gaseous WO2I⁺, singlet, cation of: iododioxotungsten / ωB97X-D3(BJ) / zero-point energy 0.200 eV
gaseous IrF4⁺, triplet, cation of: iridium tetrafluoride / ωB97X-D3(BJ) (remark: a ground state's spin is unsure) / zero-point energy 0.269 eV / harmonic wavenumber of the lowest-frequency vibration 135 cm^-1 / maximum harmonic vibrational wavenumber 829 cm^-1
gaseous Hf(NMe2)(OH)3, name: (dimethylamido)trihydroxohafnium / ωB97X-D3(BJ) / zero-point energy 3.215 eV
gaseous InF2Br⁺, doublet, cation of: bromodifluoroindium / ωB97X-D3(BJ) / zero-point energy 0.115 eV